First-principles data

formula; space group; case; functional; remark; result
ScInN2; Pmn21; O substituting for N (next to 1 In and 3 Sc), 1 in 16; r²SCAN+D3(BJ)-ATM; -; "calculated largest Eg near the Fermi energy 1.695 eV; calculated E_gap (HOMO-LUMO) 0.000 eV"
2H-TaS2; P63/mmc; -; PBE+D3(BJ); doubtful; density of states within about 0.4 eV of the Fermi energy 0.619 states/eV per atom